Within BEEF-vdW on rescaled rev-vdW-DF2 geometries, atomic F on the Si-terminated hexagonal MoSi2(10-11) surface (1.4 F atoms/nm², most stable site) (remark: the same calculation in rev-vdW-DF2 missed its lab check on pure metals) is found to have an adsorption energy (F taken from gaseous HF minus ½ H2, negative if exothermic) of -1.21 eV. Cl diffusion along the Σ7 (321)[-111] symmetric tilt grain boundary in fcc Cu was studied in r²SCAN (remark: this method missed its lab check), where its energy of the substitutional Cl above the most stable state of Cl there equals 0.03 eV, its energy of the pair of substitutional Cl and a vacancy on Cu sites above the most stable state of Cl there equals 0.00 eV and its energy of the Cl interstitial or interstitialcy above the most stable state of Cl there equals 0.45 eV. Within harmonic transition-state theory on rev-vdW-DF2, the reaction O2* → 2 O* on Al/Cu-terminated θ-CuAl2(101) (remark: this method missed its lab check on barriers; it probably has a faster way to split) is found to have a log10 of the forward rate constant in s⁻¹ (200 °C) of 12.8, a log10 of the forward rate constant in s⁻¹ (300 °C) of 12.9, a log10 of the forward rate constant in s⁻¹ (400 °C) of 13.0, a log10 of the backward rate constant in s⁻¹ (300 °C, per site at unit coverages) of -31.3 and a log10 of the reaction probability per collision from the gas (300 °C) of 0.0. Within r2SCAN+rVV10, the band of the Ge-Si stretch of SiH2 bonded to Cl and Ge (one mode per cell) at the reacting site before the step SiH2Cl* → SiH* + HCl(g) (at two bonded surface atoms (Ge-SiH2Cl and Ge-H)) on otherwise hydrogen-covered silicon (110) face (lateral cell size 1.3 nm²) (remark: not checked against measurements; less sure, as it couples to atoms that were held) is found to have an infrared intensity (per cell, field normal to the surface) of 0.0 km/mol. P trapped at a vacancy in Pd (space group Fm-3m) (vacancies in equilibrium, under 1 bar each of PH3 and H2, if no compound forms) was studied in r²SCAN (remark: not checked against measurements; run without spin, though r2SCAN would give the crystal moments; beyond the dilute limit, so only a formal value), where its log10 of the solubility in P atoms per host atom (100 °C) equals 16.7, its log10 of the solubility in P atoms per host atom (400 °C) equals 10.3 and its log10 of the solubility in P atoms per host atom (800 °C) equals 7.5. the gas-phase reaction TiF4 + HBr → TiBrF3 + HF was studied in transition-state theory with Eckart tunneling on ωB97M-V//ωB97X-D3(BJ) (remark: this method missed its lab check on rates), where its log10 of the rate constant in cm³ molecule⁻¹ s⁻¹ (100 °C, high-pressure limit) equals -20.6, its log10 of the rate constant in cm³ molecule⁻¹ s⁻¹ (200 °C, high-pressure limit) equals -18.9, its log10 of the rate constant in cm³ molecule⁻¹ s⁻¹ (300 °C, high-pressure limit) equals -17.8 and its log10 of the rate constant in cm³ molecule⁻¹ s⁻¹ (400 °C, high-pressure limit) equals -17.0. Within PBEsol ΔSCF on r2SCAN+rVV10 geometries, a Sn atom (in ClHOSn; bonded to O and Cl, and to 2 O of the surface) of the adsorbed product of the step O-SnCl3* + H2O → O-SnCl2(OH)* + HCl (earlier: SnCl4 binds at O-H and loses Cl as HCl) on hydroxylated wurtzite ZnO(0001) (5.6 bridging OH/nm²) (coverage 0.92 × 10¹⁴ cm⁻²) (remark: its lab check passed, but had no case like this; the slab has an unscreened polarization field; the slab's own field lowers the top's lines by roughly 0.2 eV against the substrate's; its calibration, in a metal, may not carry over; the product may have lower forms; less sure, as electrons probably drifted into a level that the hole pulls down) is found to have a core-level Sn 3d5/2 binding energy (from the vacuum level of the adsorbate-free surface, calibrated to one measured line) of 489.80 eV. Within PBEsol on r2SCAN geometries, substitutional zirconium on an ruthenium site in a-Ru37Ta37N26 (average over sites) (remark: not checked against measurements; a learned potential made the glass; only 2 sites gave a value) is found to have a substitution energy (against bulk Zr and bulk Ru) of -0.42 eV. The etch step *AlF + *O + HF(g) + HF(g) → *AlF-F + *O-H + HF(g), where F is shared with Al (HF splitting its H-F bond over AlF and O, with a second HF as the proton's relay) on fluorinated α-Al2O3(1-102) (8.2 nm⁻² terminal F, 8.2 nm⁻² bridging F) (at a site with one Al that starts bonded to O at 1.83, O at 1.85, O at 1.88, O at 1.94, O at 2.00 and F at 1.93 Å, 1.22 nm² cell) was studied in r2SCAN+rVV10 (remark: other bonds change too; the product isn't quite the equation's; the surface is metastable, as it has a lower form), where its zero-point correction to the reaction energy (from the separated reactants to the separated products) equals 0.13 eV. A Sr-on-La substitution paired with an Y-on-La substitution (Sr_La–Y_La) in hexagonal La2O3 (charge 0, spin 1/2, about C1 symmetry, nucleus: O with 1 Y at 2.24 Å, 1 Sr at 2.45 Å, 2 La at 2.45 to 2.68 Å and 1 O at 2.49 Å, 2.49 Å from the atom with the most spin) was studied in PBEsol on HSE06 geometries (remark: a lower, rearranged state exists), where its isotropic ¹⁷O hyperfine coupling a equals -27.6 MHz, its axial ¹⁷O hyperfine coupling b (A∥ = a + 2b) equals -54.9 MHz, its quadrupole coupling eQVzz/h of ¹⁷O equals -6.50 MHz and its net spin on the atom (in its Voronoi cell) equals 0.371 electrons. Within r2SCAN molecular dynamics, one impact of a neutral 25 eV Ar atom on amorphous SiO2 bearing F, in a rearranged configuration (incident along the normal, aimed at a point 0.1 Å from the highest atom, which is F, on a line that passes 0.10 Å from F 0.8 Å above the top and 1.02 Å from Si 0.4 Å below the top, slab at 0 K, at the moment of the greatest force on the projectile) (remark: the slab is thin for this impact; one trajectory, not a mean; a learned potential made the glass) is found to have a depth of the projectile (below the host's highest atom, negative above it) of -2.14 Å. antiferroelectric orthorhombic (Pbca) HfO2 doped with nitrogen at 3.12% of the anion sites and compensated by vacancies at 1.56% of the oxygen sites (constrained to polar-phase (111) (ε_biaxial = 0%), own most stable orientation, Hf32O61N2 per cell) was studied in r²SCAN (remark: not checked against measurements), where its computed band gap (counting any defect levels) equals 3.84 eV. Within HSE06 on r2SCAN geometries, an O atom (bonded to 1 In, 1 Ga and 2 Zn; 2.49 Å from the defect) at interstitial H (charge -1; as H on metal; nearest metals Zn at 1.7 Å, Ga at 1.9 Å, Ga at 2.8 Å, In at 2.8 Å and Zn at 2.9 Å) in amorphous In-Ga-Zn oxide (In:Ga:Zn = 1:3:6) (remark: such values missed their lab check; a learned potential made the glass; usually not the lowest form at this charge) is found to have a quadrupole coupling C_Q of ¹⁷O of -2.24 MHz. An O atom (bonded to 2 Ga and 1 Zn; 3.78 Å from the defect) at interstitial H (charge -1; as a hydroxyl; nearest metals Zn at 2.3 Å, Ga at 2.6 Å, In at 2.7 Å, In at 2.7 Å and In at 2.8 Å) in a-InGaZnO (In:Ga:Zn = 1:2:1) was studied in HSE06 on r2SCAN geometries (remark: such values missed their lab check; a learned potential made the glass; metals trap two of the electrons, and in HSE06 such forms are almost never as stable as charge +1; includes a lasting rearrangement of the glass), where its quadrupole coupling C_Q of ¹⁷O equals 6.29 MHz. CuInP2Se6 monolayer, CuInP2S6 structure type (coherent single-domain switching under +1% biaxial strain, lattice vectors fixed) was studied in GGA-PBEsol (remark: not checked against measurements), where its switching barrier equals 83.18 meV per 10-atom cell. a Ge vacancy near the SiO2/strained Si0.75Ge0.25(110) interface (in-plane lattice parameter of Si) (Si0.75Ge0.25 side of interface 2, depth 4.6 Å, 4 Si first neighbours) was studied in HISS (remark: one site in one model; one charge is only metastable; a nearby site is lower; a lower state of another sort isn't counted; includes a wider rearrangement of the stack; the carrier is trapped on other atoms nearby; its rebonding leaves an atom further out short of a bond; the same calculation in HSE06 missed its lab check), where its transition level above valence band of Si0.75Ge0.25 (0/-1) equals 2.11 eV and its transition level above valence band of Si0.75Ge0.25 (-1/-2) equals -1.02 eV. A C atom (in C8H25N4Sn; bonded to 3 H and N; 1.7 Å above the adsorbate-free surface's top heavy atom; one of 6 alike) of reacted Sn(NMe2)4 (turned into C8H25N4Sn (with H from the slab, on Hf and N)) on monoclinic HfO2(001) after amination, with bridge-bonded NH2 at 3.8 nm⁻² and bridge-bonded OH at 3.8 nm⁻² (coverage 0.95 × 10¹⁴ cm⁻²) was studied in PBEsol ΔSCF on r2SCAN+rVV10 geometries (remark: not checked against measurements; the surface is metastable, as it has a lower form; other products may be lower), where its core-level C 1s binding-energy shift (relative to C bonded to 3 H and N in gaseous Sn(NMe2)4) equals -1.38 eV. Within PBEsol (partly with r2SCAN force constants) + T-matrix and Boltzmann transport, a Pb-on-In substitution (Pb_In) in zincblende InAs (space group F-43m) (charge state +1, free-carrier scattering neglected, defect concentration 1 × 10²⁰ cm⁻³) (remark: the same calculation in r2SCAN missed its lab check on dopants that give free carriers; the host's gap nearly or wholly closes in this functional) is found to have a lattice thermal conductivity at 300 K (with only the defect's mass change) of 15.1 W/(m K). An In atom (bonded to 4 O; to 5 O without the defect; 3.31 Å from the defect) at an O vacancy with one H 2.7 Å away (charge -1; as H on metal; the missing O was bonded to 2 In and 1 Zn; the metals nearest to the vacant site are Zn at 1.7 Å, In at 1.7 Å, In at 2.3 Å, Zn at 3.2 Å and In at 3.3 Å) in low-density a-InGaZnO4 model with ρ = 5.53 g·cm⁻³ was studied in HSE06 on r2SCAN geometries (remark: such values missed their lab check, which had only other elements; a learned potential made the glass; metals trap two of the electrons, and in HSE06 such forms are almost never as stable as charge +1; the sign means little, as η is near 1), where its quadrupole coupling C_Q of ¹¹⁵In equals -249 MHz. CO on Hf/N-terminated HfN(100) was studied in detailed balance with unit sticking on r2SCAN+rVV10//rev-vdW-DF2 (remark: the same calculation in rev-vdW-DF2 missed its lab check on binding energies), where its log10 of the desorption rate constant in s⁻¹ (200 °C) equals 2.3, its log10 of the desorption rate constant in s⁻¹ (300 °C) equals 4.5 and its log10 of the desorption rate constant in s⁻¹ (400 °C) equals 6.0. Within LAK on r2SCAN geometries, an O atom (bonded to 2 In, 1 Ga and 1 Zn; 2.47 Å from the defect) at an O vacancy with one H 3.0 Å away (charge -1; as H on metal; the missing O was bonded to 1 Ga and 2 Zn; the metals nearest to the vacant site are Ga at 1.6 Å, Zn at 1.7 Å, Zn at 2.0 Å, Zn at 3.0 Å and Zn at 3.2 Å) in amorphous In-Ga-Zn oxide (In:Ga:Zn = 5:1:3) (remark: such values missed their lab check; a learned potential made the glass; it may ionize in a larger cell; metals trap two of the electrons, and in HSE06 such forms are almost never as stable as charge +1) is found to have a quadrupole coupling C_Q of ¹⁷O of -2.67 MHz. the step Si3H8* → SiH3SiH2SiH2* + H* on Si-precovered CsCl-type RuSi(110) (Ru/Si termination, 14.4 Si nm⁻²) (simulation cell of 0.97 nm² in the surface plane) was studied in harmonic transition-state theory on RPBE//rev-vdW-DF2 (remark: the surface itself rearranges), where its log10 of the backward rate constant in s⁻¹ (300 °C, per site at unit coverages) equals 2.8. Within harmonic transition-state theory on rev-vdW-DF2, the loss of one H atom from adsorbed HCOOH to the Ru(0001) surface, leaving HCOO* and H*, at a chlorine precoverage of 5.9 atoms per nm² (simulation cell of 1.02 nm² in the surface plane) (remark: this method missed its lab check on clean surfaces' barriers) is found to have a log10 of the forward rate constant in s⁻¹ (200 °C) of 10.6, a log10 of the forward rate constant in s⁻¹ (300 °C) of 11.0, a log10 of the forward rate constant in s⁻¹ (400 °C) of 11.3 and a log10 of the backward rate constant in s⁻¹ (300 °C, per site at unit coverages) of 4.9. An O-on-As substitution (O_As) in InAl3As4 (space group P-43m) (chemically ordered alloy) was studied in HSE (remark: this method missed its lab check), where its highest stable charge equals 1 e and its lowest stable charge equals -1 e.